First-principles data

Calculations on In2GaP3 (space group P3m1) (-1.5% biaxial strain in the (0001) plane) with r²SCAN yield a volume of 23.4 Å³ per atom.